Formula & Space group & Case & Theory & Remark & Computed least direct gap [eV] & experiment \\
\hline
calomel (dimercury dichloride) & - & lattice parameters and atomic positions from r2SCAN+rVV10 & DD-RSH-CAM with spin-orbit coupling & - & 4.60 & - \\
SrLiBO$_3$ & P2$_1$/c & - & PBE0 & - & 7.17 & - \\
Tl$_6$SI$_4$ & P4/mnc & lattice parameters and atomic positions from r2SCAN+rVV10 & B3LYP & it relaxed far from the starting structure & 2.51 & band gap 2.04 eV (direct) \\
TlTiO(PO4) & Pna21 & - & r2SCAN+rVV10 & - & 2.98 & - \\